Calculated properties

With PET-OMAD-S (machine-learned potential), we obtain for an ultrathin sheet of ordered Sn0.75Ge0.25O (remark: doubtful: the cell and its end members may not have kept one structure) an alloy formation energy referenced to the corresponding SnO and GeO sheets of -1.340 meV/atom.